Computed values

At the PBEsol level, Hg_In in InCuAu₂ in No. 119 (1 out of 9) shows a density of states within about 0.4 eV of the Fermi energy of 0.296 states/eV per atom.

According to r2SCAN+SOC, Pb substituting for Mg in MgZrRh in P4/nmm (1 in 18) has a density of states within about 0.4 eV of the Fermi energy of 0.567 states/eV per atom.

According to r²SCAN, NbNaRb₂OF₅ in No. 107 (remark: doubtful: the average over energy may be far from the value at the Fermi level itself, and can even change the other way) has a density of states within about 0.4 eV of the Fermi energy of 0.280 states/eV per atom.

At the mBEEF level, a neutral La vacancy in LaAuCu4 in F-43m (24-atom cell) shows a density of states within about 0.4 eV of the Fermi energy of 0.452 states/eV per atom.

At the r2SCAN+SOC level, P substituting for As (4-fold site) in Ca2Cu4GeAs3 in C222 (1 in 9) shows a density of states within about 0.4 eV of the Fermi energy of 0.276 states/eV per atom.

According to HSEsol, Te_P in Pd₄Sr₂PSb₃ in No. 115 (1 out of 4) has a density of states within about 0.4 eV of the Fermi energy of 0.375 states/eV per atom.

At the r²SCAN level, Nᵢ× in Ta₃Ti₃C₄Si₂ in No. 164 (calculated in a cell of 48 atoms) shows a density of states within about 0.4 eV of the Fermi energy of 0.312 states/eV per atom.

According to r2SCAN+SOC, Pb_Si in Al₂CaSi₂ in No. 194 (1 out of 12) has a density of states within about 0.4 eV of the Fermi energy of 0.158 states/eV per atom.

At the HSE06 level, a neutral Ba interstitial in BaTi4S8 in R-3m (26-atom cell) shows a density of states within about 0.4 eV of the Fermi energy of 0.439 states/eV per atom.

At the HSE06 level, Cd_Ta (site 2 of 2) in 6R-TaS₂ (1 out of 8) shows a density of states within about 0.4 eV of the Fermi energy of 0.352 states/eV per atom.

At the HISS level, CuZr₂As₄ in No. 115 shows a density of states within about 0.4 eV of the Fermi energy of 0.170 states/eV per atom.

According to HSEsol, C_N (next to 6 Ti) in SnTiScN in No. 164 (1 out of 8) has a density of states within about 0.4 eV of the Fermi energy of 0.366 states/eV per atom.

According to BEEF-vdW, Nb_Ti in AlB2-type TiB₂ in No. 191 (6.25% Nb doping) has a density of states within about 0.4 eV of the Fermi energy of 0.169 states/eV per atom.

At the r2SCAN+SOC level, Mg_Sc (site 2 of 2) in Pd₅ZrSc₄ in No. 123 (25% Mg doping) shows a density of states within about 0.4 eV of the Fermi energy of 0.656 states/eV per atom.

According to r2SCAN+rVV10, F_O in Cu₃Ti₃O in No. 227 (1 out of 4) (remark: doubtful: the average over energy may be far from the value at the Fermi level itself, and can even change the other way) has a density of states within about 0.4 eV of the Fermi energy of 0.907 states/eV per atom.

At the r2SCAN+rVV10 level, a neutral O interstitial in WOI3 in P42/mnm (40-atom cell) shows a density of states within about 0.4 eV of the Fermi energy of 0.516 states/eV per atom.